Calculated properties

Task: estimate the r²SCAN+rVV10 result for AsF3 (No. 33).
Answer: energy of formation -2.30 eV per atom

Task: estimate the r²SCAN+rVV10 result for RbZnBrCl2 (No. 11).
Answer: energy of formation -1.67 eV per atom

Task: estimate the r²SCAN result for Sc4PtCu2Ga (No. 166).
Answer: energy of formation -0.67 eV per atom

Q: What does r²SCAN give for Ti8PdAu3 (No. 123)?
A: The energy of formation is -0.39 eV per atom.

Q: What does r²SCAN give for TiZnInGa (Pmmm)?
A: The energy of formation is -0.26 eV per atom.

Task: estimate the r²SCAN+rVV10 result for RbAgVTe3 (No. 11).
Answer: energy of formation -0.59 eV per atom

Task: estimate the r²SCAN+U result for Ac2NiO4 (No. 139).
Answer: energy of formation -3.01 eV per atom

Q: What does r²SCAN give for V5Mo6Mn (No. 71)?
A: The energy of formation is -0.08 eV per atom.